DFT results

Compound; Space group; System; Functional; Result; measured
KLiZnSe2; I-4m2, no. 119; -; r2SCAN; energy of formation -1.25 eV per atom; -
YAl2Si2; P-3m1, no. 164; -; r2SCAN; "highest vibration at Γ, without the longitudinal shift 382 cm⁻¹; lowest optical vibration 152 cm⁻¹; root-mean-square frequency of the vibrations 260 cm⁻¹"; -
12R-PbI2; R-3m, no. 166; -; HSE06+D3; net moment 0.00 μB per atom; -
Pd2Ag5Cd; I4/mmm, no. 139; -; PBE; volume 17.4 Å³ per atom; -
Ga5Te6Cl3; Pm, no. 6; -; HSE06; theoretical band gap 1.33 eV; -
Li4CoH4; I4/m; -; r²SCAN+rVV10, for the best-conducting or the mean polarisation; "photon energy at which transitions between bands give an ε2 of 1 for the best-conducting or the mean polarisation 0.40 eV; energy of the lowest plasmon for the best-conducting or the mean polarisation 14.39 eV"; -
Hf2PS; P-6m2, no. 187; -; r2SCAN; "density 9.82 g/cm³; energy above competing phases 93 meV/atom; cohesive energy 6.24 eV/atom; states at Fermi level 0.66 per eV per atom"; -
NaBeH3; Cmcm, no. 63; -; r2SCAN; net moment 0.00 μB per atom; -
rock salt YS; -; -; isotropic Eliashberg theory in PBEsol; superconducting temperature by isotropic Eliashberg theory 2.6 K; superconducting temperature 2.8 K (single crystal, approximate value, low temperature specific heat)
WOSCl; C2, no. 5; gap: HSE06, wavelength: 589, thickness: 500; an independent-particle absorption spectrum (r²SCAN+rVV10, shifted to HSE06's gap); "theoretical height of the onset of absorption above the band gap 0.94 eV; spread of the onset of absorption between polarisations 0.07 eV; absorption coefficient at 589 nm 0.15 per μm; limiting solar efficiency of a film 500 nm thick 8.4 %; refractive index at 589 nm 2.80; birefringence at 589 nm 0.355"; -
BeB2C2; Pmc2_1, no. 26; -; a learned potential, quasi-harmonic to first order, on a structure that the potential relaxed and DFT didn't; "mean linear thermal expansion at 300 K by a learned potential 3.8 10⁻⁶/K; mean linear thermal expansion from 300 to 1000 K by a learned potential 6.3 10⁻⁶/K; mean Grüneisen parameter at 300 K by a learned potential 0.71; thermal pressure coefficient at 300 K by a learned potential 1.65 MPa/K; thermal expansion along a at 300 K by a learned potential 1.1 10⁻⁶/K; thermal expansion along b at 300 K by a learned potential 1.1 10⁻⁶/K"; -
LiMgRuGa; F-43m, no. 216; -; PBE; net moment 0.00 μB per atom; -
TiV3Mn4As4; P-43m, no. 215; -; PBE; "largest atomic moment 1.55 μB; magnetisation 0.31 T; size of the spin polarisation at Fermi level 48 %"; -
Ba2ScHO3; P4/nmm; -; r²SCAN+rVV10; "change of the mean refractive index with pressure 6.37 10⁻³ per GPa; largest stress-optic coefficient 3.61 per TPa; largest acousto-optic figure of merit for longitudinal sound 4.70 10⁻¹⁵ s³/kg; largest Brillouin figure n⁷p²/ρv 94.8 10⁻⁹ m² s/kg"; -
LiRh2Sb; F-43m, no. 216; -; r2SCAN; net moment 0.00 μB per atom; -
Os2Be3Si; C2, no. 5; -; PBEsol; net moment 0.00 μB per atom; -
HfGeSe; P4/nmm, no. 129; -; r²SCAN+rVV10; "density 9.81 g/cm³; energy above competing phases -54 meV/atom; cohesive energy 5.57 eV/atom; states at Fermi level 0.11 per eV per atom"; density 9.8 g/cm³ (tetragonal, X-ray density from lattice parameters)
Zr2B2S; P6_3/mmc, no. 194; -; PBE; volume 13.1 Å³ per atom; -
AuCu3-type YIn3; -; -; r2SCAN; phonon-limited resistivity at 300 K along the best direction in r2SCAN 13.26 μΩ cm; -
chiolite (Na5Al3F14); -; -; a symmetry test for polarity (on r²SCAN's structure); ideal switching field 0.0 MV/cm; -
NaAgBr2; P4/mmm, no. 123; -; r²SCAN+rVV10; "density 4.95 g/cm³; energy above competing phases 7 meV/atom; cohesive energy 2.93 eV/atom"; -
XeCl2; I4/mmm, no. 139; -; r²SCAN+D3; "highest vibration at Γ, without the longitudinal shift 506 cm⁻¹; frequency of the strongest Raman line 506 cm⁻¹; scattering efficiency of the strongest Raman line above 50 cm⁻¹ 2420.0 10⁻⁹ per cm and steradian; share of the strongest Raman line in the area of all above 50 cm⁻¹, longitudinal ones aside 97 %; scattering efficiency of all the Raman lines above 50 cm⁻¹, longitudinal ones aside 2484.5 10⁻⁹ per cm and steradian"; -
BaCu2S2; Pnma; -; r²SCAN+rVV10; energy of formation -1.14 eV per atom; -
TlTaS3; Pnma; -; r2SCAN; net moment 0.00 μB per atom; -